Relaxed structures from a DFT study of interstitial H at the (011) twin boundary in monoclinic HfO2

They can include metastable forms and reference structures, such as a clean host or a free molecule. Learned potentials proposed many of the starting structures, and made any amorphous part.

A periodic cell (HHf80O160, charge +1), relaxed in r2SCAN:
241
Lattice="-3.3708 10.3634 -10.4455 3.3708 10.3634 10.4455 14.469 0 5.2227" pbc="T T T"
H -0.392 10.431 -9.29
Hf -2.717 10.646 -8.936
O -0.766 9.667 -8.81
O -1.837 11.226 -7.052
O 3.278 11.228 -7.028
Hf 5.02 10.159 -6.754
Hf -0.077 10.2 -6.701
Hf 2.131 12.763 -6.317
O -1.245 8.643 -6.121
O 3.841 8.65 -6.049
O -1.261 13.826 -6.045
O 0.552 6.455 -5.356
O 0.549 11.639 -5.338
O 5.656 11.634 -5.347
O 1.044 9.134 -5.12
O 6.155 9.123 -5.123
O 1.046 14.305 -5.118
O 2.855 6.93 -4.42
O 2.856 12.114 -4.415
O 7.959 12.12 -4.417
Hf -0.521 7.998 -4.155
Hf 4.585 8.002 -4.144
Hf -0.529 13.195 -4.134
Hf 4.588 13.185 -4.144
Hf 1.689 5.41 -3.713
Hf 1.698 10.596 -3.693
Hf 6.798 10.595 -3.71
Hf 1.684 15.78 -3.704
O 3.417 9.518 -3.434
O 8.538 9.529 -3.44
O 3.412 14.702 -3.435
O 0.114 6.535 -2.744
O 5.223 6.528 -2.732
O 0.12 11.717 -2.731
O 5.228 11.712 -2.734
O 10.295 11.741 -2.727
O 0.117 16.9 -2.728
O 0.61 3.858 -2.512
O 0.612 9.04 -2.513
O 5.726 9.039 -2.512
O 10.848 9.062 -2.521
O 0.611 14.228 -2.505
O 5.723 14.222 -2.514
O 2.42 6.052 -1.809
O 7.535 6.053 -1.805
O 2.425 11.233 -1.797
O 7.528 11.229 -1.799
O 2.418 16.417 -1.782
Hf 4.146 4.978 -1.536
Hf 4.156 10.158 -1.529
Hf 9.242 10.154 -1.517
Hf 4.147 15.332 -1.543
Hf 1.251 2.385 -1.103
Hf 1.254 7.571 -1.099
Hf 6.359 7.564 -1.097
Hf 11.479 7.569 -1.105
Hf 1.252 12.753 -1.094
Hf 6.367 12.753 -1.096
Hf 11.484 12.76 -1.089
Hf 1.257 17.949 -1.097
O 2.967 3.464 -0.818
O 2.982 8.642 -0.827
O 8.09 8.638 -0.828
O 2.985 13.819 -0.83
O 8.096 13.826 -0.828
O 4.791 6.446 -0.121
O 9.908 6.449 -0.123
O 4.795 11.634 -0.119
O 9.91 11.628 -0.121
O 4.79 16.816 -0.12
O 0.17 3.938 0.1
O 5.279 3.933 0.104
O 0.176 9.122 0.099
O 5.289 9.12 0.102
O 10.402 9.117 0.094
O 0.178 14.311 0.103
O 5.292 14.307 0.097
O 10.406 14.302 0.104
O 0.162 19.511 0.1
O 1.993 1.695 0.799
O 1.988 6.924 0.805
O 7.1 6.925 0.807
O 12.219 6.939 0.79
O 1.985 12.118 0.813
O 7.104 12.11 0.807
O 12.22 12.109 0.803
O 7.098 17.287 0.802
O 1.98 17.36 0.857
Hf 3.784 18.275 1.039
Hf 3.711 2.84 1.078
Hf 8.827 2.824 1.074
Hf 3.713 8.002 1.079
Hf 8.828 7.998 1.079
Hf 3.717 13.181 1.077
Hf 8.835 13.176 1.078
Hf 0.811 5.416 1.512
Hf 5.93 5.414 1.514
Hf 11.046 5.415 1.506
Hf 0.817 10.594 1.514
Hf 5.932 10.592 1.515
Hf 11.047 10.589 1.51
Hf 0.819 15.779 1.52
Hf 5.956 15.751 1.52
Hf 11.045 15.777 1.517
O 2.53 4.325 1.79
O 7.651 4.332 1.784
O 12.773 4.342 1.774
O 2.544 9.518 1.783
O 7.661 9.518 1.78
O 12.782 9.522 1.761
O 2.555 14.72 1.769
O 7.669 14.692 1.791
O 12.773 14.705 1.789
O 4.333 1.335 2.484
O 9.459 1.349 2.488
O 4.353 6.526 2.491
O 9.47 6.528 2.487
O 4.357 11.709 2.491
O 9.475 11.71 2.488
O 4.375 16.869 2.484
O 9.471 16.893 2.491
O 4.846 3.853 2.711
O 9.965 3.862 2.705
O 4.852 9.038 2.713
O 9.971 9.04 2.706
O 4.856 14.214 2.71
O 9.972 14.222 2.715
O 4.789 19.392 2.702
O 9.96 19.406 2.712
O 1.551 6.054 3.417
O 6.662 6.051 3.417
O 11.784 6.063 3.403
O 1.549 11.232 3.419
O 6.668 11.234 3.417
O 11.785 11.234 3.41
O 1.547 16.404 3.426
O 6.673 16.416 3.42
O 11.78 16.42 3.421
Hf 3.277 4.983 3.692
Hf 8.393 4.983 3.684
Hf 13.507 4.984 3.68
Hf 3.278 10.16 3.688
Hf 8.396 10.16 3.686
Hf 13.511 10.161 3.685
Hf 3.279 15.334 3.688
Hf 8.402 15.337 3.697
Hf 13.51 15.348 3.694
Hf 10.597 2.392 4.12
Hf 5.493 7.57 4.125
Hf 10.612 7.572 4.12
Hf 5.496 12.746 4.125
Hf 10.615 12.749 4.123
Hf 5.497 17.928 4.122
Hf 10.603 17.932 4.122
O 7.221 3.463 4.395
O 12.32 3.48 4.393
O 2.107 8.643 4.396
O 7.222 8.641 4.39
O 12.338 8.647 4.389
O 2.112 13.817 4.387
O 7.221 13.827 4.397
O 12.341 13.828 4.395
O 12.332 19.005 4.392
O 14.117 1.288 5.11
O 3.919 6.45 5.105
O 9.033 6.454 5.097
O 14.148 6.451 5.096
O 3.921 11.631 5.104
O 9.038 11.634 5.098
O 14.15 11.632 5.1
O 9.034 16.815 5.104
O 14.165 16.825 5.108
O 9.524 3.944 5.32
O 4.415 9.12 5.325
O 9.532 9.124 5.316
O 4.415 14.304 5.322
O 9.532 14.303 5.325
O 6.229 6.927 6.033
O 11.342 6.931 6.024
O 6.23 12.107 6.029
O 11.349 12.11 6.026
O 11.34 17.293 6.03
Hf 13.037 2.861 6.293
Hf 2.842 8.002 6.299
Hf 7.958 8.001 6.29
Hf 13.071 8.005 6.296
Hf 2.842 13.183 6.297
Hf 7.957 13.183 6.297
Hf 13.074 13.188 6.298
Hf 13.059 18.36 6.294
Hf 10.161 5.422 6.731
Hf 5.057 10.594 6.734
Hf 10.179 10.595 6.728
Hf 10.17 15.772 6.739
O 11.889 4.355 7.009
O 6.787 9.519 6.996
O 11.902 9.52 7.004
O 6.784 14.697 7.009
O 11.901 14.703 7.007
O 8.596 6.532 7.714
O 13.711 6.534 7.711
O 3.483 11.713 7.719
O 8.601 11.71 7.711
O 13.713 11.718 7.713
O 13.713 16.907 7.716
O 14.202 3.865 7.936
O 3.979 9.044 7.939
O 9.103 9.038 7.923
O 14.208 9.044 7.934
O 9.092 14.221 7.937
O 14.213 14.233 7.932
O 10.908 6.056 8.638
O 5.798 11.233 8.638
O 10.905 11.235 8.639
Hf 12.636 4.982 8.916
Hf 7.534 10.155 8.882
Hf 12.638 10.164 8.907
Hf 12.632 15.341 8.912
Hf 9.755 7.573 9.335
Hf 14.85 7.572 9.347
Hf 9.733 12.747 9.347
Hf 14.849 12.751 9.344
O 6.371 8.635 9.611
O 11.468 8.645 9.617
O 11.457 13.825 9.617
O 13.275 6.451 10.326
O 8.144 11.614 10.33
O 13.274 11.633 10.323
O 8.671 9.116 10.543
O 13.77 9.122 10.547
O 13.769 14.303 10.543
O 10.465 12.106 11.25
O 15.584 6.928 11.252
O 15.582 12.111 11.251
Hf 12.202 7.999 11.523
Hf 9.315 10.592 11.959
Hf 14.407 10.597 11.954
O 11.02 9.508 12.235
O 16.137 9.52 12.23
O 15.142 11.241 13.861
Hf 16.861 10.16 14.121

A periodic cell (HHf80O160, charge +1), relaxed in r2SCAN:
241
Lattice="-3.3708 10.3634 -10.4455 3.3708 10.3634 10.4455 14.469 0 5.2227" pbc="T T T"
Hf -2.487 10.609 -8.917
O -0.763 9.53 -8.647
O -1.757 11.246 -7.015
O 3.36 11.251 -7.014
Hf -0.03 10.171 -6.744
Hf 5.081 10.171 -6.736
Hf 2.184 12.762 -6.301
O -1.202 8.654 -6.036
O 3.915 8.655 -6.021
O -1.207 13.836 -6.033
O 0.617 6.46 -5.328
O 0.609 11.642 -5.331
O 5.727 11.639 -5.324
O 1.105 9.13 -5.107
O 6.22 9.124 -5.091
O 1.102 14.311 -5.103
O 2.933 6.93 -4.399
O 2.919 12.117 -4.401
O 8.036 12.114 -4.398
Hf -0.464 8.013 -4.129
Hf 4.644 8.019 -4.122
Hf -0.474 13.196 -4.13
Hf 4.645 13.198 -4.128
Hf 1.752 5.423 -3.692
Hf 1.736 10.609 -3.703
Hf 6.862 10.608 -3.692
Hf 1.748 15.785 -3.694
O 3.465 9.53 -3.422
O 8.583 9.509 -3.422
O 3.474 14.71 -3.42
O 0.182 6.54 -2.718
O 5.361 6.543 -2.684
O 0.168 11.725 -2.721
O 5.286 11.727 -2.714
O 10.397 11.714 -2.717
O 0.176 16.906 -2.718
O 0.68 3.873 -2.492
O 10.901 9.046 -2.505
O 0.669 9.053 -2.496
O 5.758 9.072 -2.48
O 0.666 14.237 -2.492
O 5.785 14.236 -2.493
H 8.331 6.948 -2.058
O 2.496 6.074 -1.791
O 7.74 6.211 -1.823
O 7.594 11.236 -1.785
O 2.468 11.255 -1.794
O 2.486 16.428 -1.79
Hf 4.206 4.983 -1.514
Hf 4.179 10.199 -1.522
Hf 9.323 10.167 -1.527
Hf 4.212 15.352 -1.519
Hf 1.315 2.397 -1.081
Hf 1.311 7.582 -1.083
Hf 11.547 7.581 -1.081
Hf 1.304 12.772 -1.081
Hf 6.425 12.763 -1.081
Hf 11.537 12.758 -1.082
Hf 1.324 17.948 -1.094
Hf 6.308 7.666 -1.015
O 3.045 3.474 -0.811
O 8.138 8.62 -0.84
O 3.044 8.656 -0.805
O 3.036 13.838 -0.81
O 8.153 13.832 -0.814
O 9.974 6.43 -0.11
O 4.828 6.462 -0.093
O 4.849 11.642 -0.101
O 9.964 11.633 -0.11
O 4.854 16.826 -0.106
O 0.237 3.95 0.117
O 5.35 3.957 0.119
O 0.236 9.134 0.115
O 5.337 9.135 0.13
O 10.441 9.117 0.109
O 0.227 14.32 0.12
O 5.346 14.312 0.117
O 10.46 14.312 0.115
O 0.246 19.505 0.105
O 2.053 1.759 0.822
O 2.036 6.941 0.828
O 7.15 6.922 0.803
O 12.277 6.937 0.82
O 2.043 12.121 0.823
O 7.161 12.119 0.822
O 12.271 12.115 0.819
O 2.05 17.309 0.82
O 7.162 17.301 0.82
Hf 3.777 2.833 1.098
Hf 8.891 2.829 1.11
Hf 3.744 8.011 1.119
Hf 8.882 7.999 1.093
Hf 3.771 13.196 1.093
Hf 8.89 13.194 1.089
Hf 3.783 18.382 1.093
Hf 0.872 5.417 1.533
Hf 5.987 5.415 1.547
Hf 11.116 5.423 1.541
Hf 0.872 10.603 1.525
Hf 5.992 10.618 1.544
Hf 11.1 10.598 1.523
Hf 0.891 15.796 1.517
Hf 5.987 15.789 1.524
Hf 11.101 15.787 1.527
O 2.605 4.349 1.801
O 7.712 4.337 1.817
O 12.836 4.342 1.805
O 2.6 9.532 1.805
O 7.71 9.514 1.791
O 12.827 9.523 1.797
O 2.606 14.719 1.796
O 7.714 14.709 1.796
O 12.825 14.708 1.804
O 4.421 1.359 2.504
O 9.532 1.36 2.511
O 4.414 6.541 2.514
O 9.531 6.539 2.501
O 4.417 11.726 2.51
O 9.529 11.717 2.499
O 4.416 16.907 2.507
O 9.53 16.907 2.509
O 4.911 3.87 2.733
O 10.028 3.87 2.729
O 10.022 9.048 2.723
O 4.91 9.052 2.732
O 4.91 14.237 2.73
O 10.022 14.231 2.724
O 4.918 19.417 2.729
O 10.028 19.416 2.736
O 1.61 6.063 3.435
O 6.73 6.069 3.435
O 11.844 6.067 3.431
O 1.622 11.231 3.432
O 6.731 11.249 3.431
O 11.84 11.247 3.422
O 1.602 16.421 3.431
O 6.727 16.432 3.428
O 11.838 16.433 3.434
Hf 3.335 4.988 3.71
Hf 8.454 4.987 3.711
Hf 13.571 4.987 3.709
Hf 3.35 10.165 3.713
Hf 8.456 10.166 3.703
Hf 13.565 10.17 3.7
Hf 3.343 15.354 3.705
Hf 8.446 15.352 3.689
Hf 13.564 15.358 3.701
Hf 10.671 2.398 4.146
Hf 5.556 7.58 4.147
Hf 10.67 7.582 4.142
Hf 5.554 12.766 4.141
Hf 10.67 12.752 4.127
Hf 5.557 17.944 4.141
Hf 10.67 17.946 4.142
O 7.279 3.477 4.418
O 12.395 3.476 4.416
O 2.172 8.651 4.411
O 7.282 8.658 4.412
O 12.394 8.659 4.413
O 2.18 13.832 4.413
O 7.284 13.838 4.411
O 12.386 13.848 4.419
O 12.396 19.024 4.409
O 14.211 1.283 5.117
O 3.983 6.459 5.12
O 9.098 6.463 5.117
O 14.209 6.462 5.115
O 3.99 11.642 5.12
O 9.096 11.644 5.113
O 14.203 11.646 5.113
O 9.099 16.815 5.122
O 14.217 16.833 5.111
O 9.591 3.949 5.341
O 4.48 9.131 5.342
O 9.593 9.135 5.338
O 4.485 14.315 5.343
O 9.595 14.311 5.33
O 6.293 6.939 6.048
O 11.406 6.938 6.043
O 6.295 12.124 6.045
O 11.407 12.113 6.03
O 11.42 17.286 6.052
Hf 13.132 2.832 6.317
Hf 2.904 8.011 6.315
Hf 8.02 8.015 6.316
Hf 13.13 8.013 6.317
Hf 2.914 13.195 6.32
Hf 8.015 13.191 6.311
Hf 13.125 13.187 6.307
Hf 13.158 18.39 6.283
Hf 10.223 15.758 6.697
Hf 10.234 5.424 6.753
Hf 5.125 10.602 6.753
Hf 10.235 10.606 6.752
O 11.959 4.346 7.024
O 6.854 9.535 7.023
O 11.957 9.528 7.027
O 6.865 14.716 7.028
O 11.956 14.693 7.065
O 8.661 6.546 7.729
O 13.771 6.54 7.729
O 3.551 11.724 7.73
O 8.667 11.742 7.731
O 13.778 11.721 7.728
O 13.751 16.901 7.73
O 14.267 3.866 7.95
O 4.046 9.055 7.946
O 9.16 9.061 7.952
O 14.267 9.052 7.952
O 14.302 14.213 7.955
O 9.192 14.268 7.958
O 10.984 11.273 8.648
O 10.97 6.067 8.656
O 5.859 11.249 8.656
Hf 12.694 4.989 8.927
Hf 7.585 10.175 8.929
Hf 12.696 10.17 8.929
Hf 12.814 15.258 8.953
Hf 9.798 7.582 9.363
Hf 14.91 7.579 9.365
Hf 14.944 12.725 9.372
Hf 9.801 12.767 9.366
O 6.419 8.658 9.631
O 11.52 8.665 9.639
O 11.51 13.898 9.659
O 13.336 6.461 10.341
O 13.341 11.644 10.343
O 8.234 11.651 10.338
O 8.722 9.137 10.564
O 13.833 9.131 10.566
O 13.861 14.286 10.569
O 15.646 6.936 11.267
O 10.546 12.117 11.258
O 15.663 12.103 11.267
Hf 12.258 8.014 11.539
Hf 9.366 10.606 11.976
Hf 14.475 10.599 11.98
O 16.202 9.525 12.248
O 11.089 9.527 12.254
O 15.214 11.25 13.878
Hf 16.943 10.179 14.142

A periodic cell (HHf80O160, charge +1), relaxed in r2SCAN:
241
Lattice="-3.3708 10.3634 -10.4455 3.3708 10.3634 10.4455 14.469 0 5.2227" pbc="T T T"
O -1.845 10.749 -9.096
O 0.461 10.267 -8.171
Hf -1.103 11.391 -7.192
Hf 1.101 8.79 -6.764
O 2.829 9.856 -6.483
O -0.46 7.677 -5.784
O -0.46 12.862 -5.781
O 5.141 10.347 -5.556
O 0.033 10.352 -5.562
O 1.85 8.157 -4.856
O 1.844 13.343 -4.847
Hf 3.579 9.228 -4.576
Hf 8.685 9.231 -4.581
Hf 0.707 6.636 -4.171
Hf 0.679 11.821 -4.144
Hf 5.795 11.812 -4.136
O 2.414 5.566 -3.88
O 2.407 10.746 -3.874
O 7.512 10.738 -3.859
O -0.887 7.76 -3.182
O 4.215 7.759 -3.166
O 9.326 7.76 -3.166
O -0.896 12.937 -3.168
O 4.223 12.945 -3.172
O 9.324 12.936 -3.159
O -0.377 5.087 -2.959
O -0.399 10.266 -2.951
O 4.716 10.271 -2.942
O 9.824 10.27 -2.941
O -0.403 15.451 -2.946
O 4.702 15.458 -2.94
O 1.406 7.281 -2.247
O 6.526 7.285 -2.242
O 11.637 7.283 -2.241
O 1.415 12.463 -2.242
O 6.534 12.473 -2.248
O 11.635 12.463 -2.24
Hf 3.14 6.207 -1.968
Hf 8.25 6.207 -1.971
Hf 3.147 11.397 -1.97
Hf 8.25 11.377 -1.956
Hf 3.126 16.573 -1.958
Hf 0.244 3.608 -1.538
Hf 0.272 8.824 -1.529
Hf 5.354 8.795 -1.529
Hf 10.463 8.791 -1.531
Hf 0.238 13.977 -1.533
Hf 5.355 13.983 -1.53
Hf 10.473 13.977 -1.518
O 1.954 4.699 -1.26
O 7.075 4.692 -1.26
O 1.982 9.88 -1.257
O 7.079 9.872 -1.25
O 12.189 9.874 -1.26
O 1.965 15.053 -1.262
O 7.082 15.058 -1.263
O 3.771 2.498 -0.559
O 3.781 7.678 -0.556
O 8.897 7.673 -0.552
O 3.785 12.862 -0.559
O 8.897 12.856 -0.553
O 3.775 18.043 -0.552
O 4.268 5.165 -0.334
O 9.389 5.164 -0.33
O 4.282 10.35 -0.331
O 9.39 10.342 -0.328
O 4.274 15.531 -0.333
O 9.39 15.532 -0.337
O 0.956 2.978 0.366
O 6.083 2.967 0.367
O 6.092 8.148 0.374
O 11.209 8.14 0.38
O 0.986 8.155 0.371
O 0.976 13.334 0.368
O 6.094 13.334 0.367
O 11.205 13.334 0.376
O 0.968 18.524 0.371
O 6.089 18.514 0.369
Hf 2.698 4.048 0.641
Hf 7.804 4.048 0.63
Hf 7.819 9.223 0.649
Hf 12.927 9.243 0.627
Hf 2.702 14.41 0.643
Hf 7.818 14.412 0.644
Hf 12.933 14.414 0.647
Hf 2.697 19.591 0.641
Hf 2.714 9.234 0.651
Hf 4.907 1.457 1.074
Hf 4.915 6.638 1.077
Hf 10.038 6.625 1.078
Hf 4.924 11.821 1.078
Hf 10.029 11.819 1.082
Hf 4.918 17 1.079
Hf 10.032 17.003 1.078
O 1.517 5.555 1.348
O 1.531 10.741 1.35
O 11.759 10.744 1.349
O 1.529 15.928 1.346
O 6.644 15.924 1.349
O 11.769 5.548 1.368
O 6.642 5.562 1.351
O 6.649 10.74 1.352
O 11.757 15.926 1.351
O 8.429 2.548 2.047
O 3.336 2.576 2.051
O 8.478 7.742 2.063
O 3.345 7.755 2.056
O 3.348 12.936 2.051
O 8.459 12.937 2.056
O 3.341 18.12 2.052
O 8.458 18.12 2.051
O 3.833 5.085 2.276
O 8.945 5.055 2.282
O 3.841 10.267 2.279
O 8.955 10.258 2.281
O 3.838 15.448 2.274
O 8.955 15.45 2.276
O 5.641 2.094 2.981
O 10.78 2.16 2.958
O 10.781 7.245 3.011
O 5.653 7.279 2.985
O 5.658 12.461 2.981
O 10.767 12.458 2.985
O 5.649 17.64 2.983
O 10.77 17.653 2.978
Hf 7.347 0.986 3.245
Hf 12.612 6.291 3.186
Hf 2.266 11.387 3.25
Hf 2.265 16.568 3.247
Hf 2.264 6.206 3.253
Hf 7.372 6.206 3.252
Hf 7.382 11.383 3.253
Hf 12.494 11.388 3.253
Hf 7.381 16.567 3.252
Hf 12.492 16.57 3.254
Hf 9.477 3.52 3.664
Hf 4.479 3.615 3.689
Hf 4.48 8.796 3.693
Hf 9.596 8.792 3.698
Hf 4.487 13.976 3.684
Hf 9.597 13.977 3.69
Hf 9.594 19.159 3.688
O 6.219 4.683 3.963
O 11.179 4.838 3.995
O 6.208 9.871 3.963
O 11.325 9.861 3.957
O 6.211 15.051 3.959
O 11.32 15.056 3.961
O 11.307 20.262 3.968
H 10.588 5.576 4.226
O 7.988 2.475 4.662
O 13.098 2.53 4.658
O 2.903 7.678 4.665
O 8.018 7.671 4.676
O 13.161 7.697 4.652
O 2.91 12.859 4.661
O 8.023 12.854 4.667
O 13.135 12.861 4.664
O 8.023 18.041 4.665
O 13.131 18.05 4.665
O 3.406 5.169 4.887
O 8.539 5.163 4.887
O 13.558 5.168 4.855
O 3.4 10.348 4.89
O 8.522 10.339 4.888
O 13.634 10.352 4.885
O 3.407 15.53 4.88
O 8.519 15.528 4.888
O 13.629 15.534 4.888
O 10.334 2.955 5.552
O 10.337 8.133 5.593
O 5.213 8.155 5.596
O 5.216 13.338 5.593
O 10.331 13.334 5.593
O 10.333 18.517 5.59
Hf 12.067 4.02 5.92
Hf 6.931 4.058 5.877
Hf 6.938 9.234 5.866
Hf 12.057 9.233 5.863
Hf 6.95 14.406 5.861
Hf 12.056 14.412 5.863
Hf 14.276 1.452 6.306
Hf 4.039 6.643 6.301
Hf 14.276 6.644 6.294
Hf 9.132 6.651 6.334
Hf 4.045 11.822 6.296
Hf 9.159 11.82 6.299
Hf 14.275 11.823 6.299
Hf 9.16 17.002 6.3
Hf 14.27 17.003 6.3
O 10.871 5.547 6.565
O 5.771 5.571 6.573
O 5.768 10.747 6.572
O 10.883 10.739 6.569
O 10.884 15.926 6.574
O 12.699 7.749 7.263
O 2.47 7.762 7.275
O 7.576 7.766 7.289
O 2.471 12.945 7.275
O 7.585 12.939 7.277
O 12.699 12.938 7.276
O 13.191 5.077 7.494
O 2.958 10.276 7.502
O 8.079 10.271 7.5
O 13.192 10.264 7.496
O 8.081 15.45 7.502
O 13.193 15.452 7.5
O 4.774 7.283 8.208
O 9.895 7.286 8.207
O 15.005 7.28 8.192
O 4.776 12.462 8.205
O 9.896 12.465 8.201
O 15.011 12.466 8.198
Hf 11.621 6.208 8.475
Hf 6.506 11.386 8.475
Hf 11.62 11.386 8.471
Hf 3.607 8.8 8.911
Hf 8.718 8.804 8.92
Hf 13.838 8.796 8.907
Hf 8.719 13.975 8.908
Hf 13.836 13.976 8.905
O 15.563 4.694 9.189
O 5.333 9.874 9.183
O 10.447 9.875 9.184
O 15.559 9.876 9.185
O 15.56 15.058 9.182
O 12.263 7.678 9.88
O 12.262 12.859 9.887
O 7.641 10.349 10.109
O 12.758 10.348 10.106
O 14.572 8.152 10.808
O 14.578 13.325 10.8
Hf 11.186 9.224 11.082
Hf 16.295 9.231 11.087
Hf 16.303 14.404 11.069
Hf 13.399 11.817 11.507
O 9.998 10.728 11.795
O 15.115 10.742 11.804
O 12.32 10.27 12.72
Hf 15.86 11.392 13.696
O 16.995 10.367 15.331

A periodic cell (HHf80O160, charge +1), relaxed in r2SCAN:
241
Lattice="-3.3708 10.3634 -10.4455 3.3708 10.3634 10.4455 14.469 0 5.2227" pbc="T T T"
O -1.846 10.734 -9.08
O 0.468 10.268 -8.164
Hf -1.108 11.381 -7.183
Hf 1.11 8.798 -6.755
O 2.838 9.872 -6.483
O -0.464 7.68 -5.77
O -0.46 12.858 -5.774
O 0.03 10.347 -5.553
O 5.147 10.351 -5.555
O 1.848 8.159 -4.849
O 1.852 13.335 -4.848
Hf 3.579 9.232 -4.579
Hf 8.684 9.226 -4.578
Hf 0.696 6.643 -4.16
Hf 0.677 11.819 -4.143
Hf 5.792 11.818 -4.14
O 2.41 5.568 -3.877
O 2.403 10.743 -3.871
O 7.518 10.745 -3.868
O -0.91 7.734 -3.155
O 4.212 7.758 -3.165
O 9.326 7.756 -3.163
O -0.904 12.927 -3.163
O 4.217 12.939 -3.168
O 9.328 12.939 -3.165
O -0.356 5.056 -2.949
O -0.404 10.253 -2.947
O 4.715 10.269 -2.944
O 9.824 10.262 -2.932
O -0.404 15.442 -2.944
O 4.708 15.45 -2.941
O 1.4 7.268 -2.236
O 6.521 7.279 -2.243
O 11.625 7.275 -2.215
O 1.408 12.457 -2.238
O 6.525 12.464 -2.24
O 11.634 12.455 -2.228
O 1.407 17.64 -2.235
Hf 3.14 6.202 -1.966
Hf 8.24 6.201 -1.984
Hf 3.138 11.388 -1.97
Hf 8.249 11.387 -1.964
Hf 3.13 16.565 -1.958
Hf 0.272 3.572 -1.524
Hf 0.25 8.8 -1.525
Hf 5.353 8.795 -1.532
Hf 10.459 8.798 -1.522
Hf 0.235 13.972 -1.529
Hf 5.352 13.977 -1.528
Hf 10.466 13.977 -1.528
O 1.979 4.677 -1.259
O 7.082 4.682 -1.262
O 1.969 9.868 -1.261
O 7.083 9.867 -1.256
O 1.96 15.05 -1.256
O 7.078 15.053 -1.26
O 12.188 9.857 -1.244
O 3.784 2.489 -0.551
O 3.783 7.673 -0.554
O 8.894 7.663 -0.557
O 3.777 12.857 -0.556
O 8.894 12.856 -0.553
O 3.777 18.036 -0.547
O 4.282 5.163 -0.33
O 9.389 5.158 -0.339
O 4.275 10.345 -0.335
O 9.387 10.342 -0.32
O 4.27 15.526 -0.329
O 9.388 15.529 -0.335
O 0.989 2.953 0.376
O 6.088 2.971 0.374
O 6.097 8.147 0.372
O 0.977 8.155 0.377
O 11.183 8.154 0.444
O 0.968 13.332 0.374
O 6.088 13.333 0.372
O 11.196 13.343 0.382
O 0.971 18.513 0.38
O 6.087 18.519 0.379
Hf 2.712 4.042 0.649
Hf 7.807 4.034 0.64
Hf 2.707 9.228 0.647
Hf 7.812 9.232 0.647
Hf 2.694 14.411 0.646
Hf 7.813 14.414 0.644
Hf 12.928 14.409 0.647
Hf 2.697 19.588 0.649
Hf 12.928 9.228 0.651
Hf 10.015 6.597 1.024
Hf 4.916 1.451 1.085
Hf 4.918 6.637 1.077
Hf 4.907 11.823 1.072
Hf 10.03 11.826 1.08
Hf 4.913 17 1.083
Hf 10.031 17 1.081
O 1.528 10.74 1.348
O 6.635 10.744 1.349
O 11.762 10.756 1.343
O 11.759 15.928 1.35
O 1.538 5.555 1.354
O 6.66 5.568 1.351
O 11.776 5.571 1.375
O 1.524 15.926 1.359
O 6.641 15.926 1.352
O 3.344 2.571 2.064
O 8.463 2.58 2.058
O 3.349 7.754 2.057
O 8.52 7.768 2.067
O 3.337 12.938 2.054
O 8.453 12.946 2.059
O 3.338 18.12 2.063
O 8.457 18.122 2.056
O 3.849 5.084 2.281
O 8.976 5.098 2.285
O 3.838 10.267 2.278
O 8.934 10.291 2.285
O 3.833 15.45 2.281
O 8.952 15.451 2.278
O 5.657 2.102 2.984
O 10.779 2.109 2.979
O 5.66 7.289 2.979
O 10.754 12.44 3
O 5.64 12.468 2.978
O 5.648 17.642 2.989
O 10.765 17.642 2.986
O 10.706 7.131 3.132
Hf 7.353 11.409 3.249
Hf 12.489 11.381 3.249
Hf 7.379 1.019 3.255
Hf 2.272 6.199 3.26
Hf 7.365 6.205 3.256
Hf 12.656 6.151 3.26
Hf 2.264 11.384 3.252
Hf 2.262 16.571 3.259
Hf 7.377 16.568 3.254
Hf 12.492 16.566 3.256
H 10.333 6.367 3.612
Hf 4.481 3.609 3.695
Hf 9.598 3.593 3.691
Hf 4.478 8.798 3.692
Hf 9.525 8.885 3.73
Hf 4.474 13.984 3.691
Hf 9.592 13.979 3.692
Hf 9.596 19.158 3.69
O 11.329 9.8 3.913
O 6.215 4.691 3.965
O 11.315 4.74 3.971
O 6.211 9.873 3.967
O 11.323 15.043 3.956
O 6.205 15.05 3.963
O 11.32 20.237 3.964
O 8.03 2.5 4.666
O 13.138 2.496 4.669
O 13.148 7.649 4.669
O 2.91 7.675 4.667
O 8.009 7.68 4.671
O 13.131 12.849 4.666
O 2.903 12.858 4.665
O 8.017 12.852 4.672
O 8.02 18.04 4.668
O 13.133 18.038 4.67
O 13.661 5.145 4.882
O 3.406 5.164 4.892
O 8.536 5.182 4.885
O 3.405 10.346 4.889
O 8.518 10.344 4.889
O 13.613 10.335 4.884
O 3.399 15.532 4.89
O 8.514 15.526 4.888
O 13.628 15.528 4.892
O 10.342 2.969 5.586
O 5.212 8.151 5.598
O 10.309 8.161 5.603
O 5.213 13.334 5.596
O 10.324 13.341 5.599
O 10.327 18.518 5.596
Hf 6.946 4.05 5.868
Hf 12.058 4.048 5.872
Hf 6.924 9.223 5.879
Hf 12.052 9.21 5.865
Hf 6.942 14.407 5.865
Hf 12.057 14.407 5.863
Hf 14.271 1.449 6.312
Hf 4.042 6.632 6.307
Hf 9.146 6.642 6.332
Hf 14.287 6.636 6.316
Hf 4.044 11.814 6.298
Hf 9.162 11.828 6.312
Hf 14.268 11.812 6.298
Hf 9.153 17.002 6.298
Hf 14.267 16.999 6.307
O 5.774 5.562 6.576
O 10.881 5.564 6.577
O 5.772 10.741 6.576
O 10.89 10.742 6.552
O 10.884 15.927 6.566
O 2.472 7.753 7.28
O 7.577 7.758 7.291
O 12.7 7.753 7.275
O 2.478 12.932 7.279
O 7.586 12.938 7.283
O 12.698 12.932 7.274
O 13.196 5.084 7.495
O 2.969 10.263 7.504
O 8.084 10.265 7.501
O 13.191 10.26 7.497
O 8.081 15.448 7.503
O 13.189 15.443 7.5
O 9.893 7.278 8.218
O 15.012 7.277 8.208
O 4.791 12.441 8.205
O 9.897 12.458 8.204
O 15.005 12.455 8.202
Hf 11.622 6.203 8.481
Hf 6.518 11.375 8.483
Hf 11.624 11.38 8.473
Hf 3.609 8.791 8.919
Hf 8.721 8.796 8.924
Hf 13.838 8.795 8.916
Hf 8.721 13.975 8.913
Hf 13.837 13.965 8.903
O 15.566 4.686 9.186
O 5.338 9.866 9.19
O 10.451 9.869 9.182
O 15.565 9.869 9.185
O 15.558 15.051 9.189
O 12.264 7.676 9.889
O 12.263 12.855 9.886
O 7.647 10.343 10.117
O 12.761 10.346 10.11
O 14.572 8.153 10.818
O 14.57 13.334 10.814
Hf 11.187 9.227 11.089
Hf 16.299 9.225 11.091
Hf 16.295 14.4 11.08
Hf 13.403 11.814 11.523
O 10.017 10.745 11.797
O 15.129 10.742 11.798
O 12.326 10.271 12.724
Hf 15.869 11.38 13.702
O 17.001 10.346 15.341
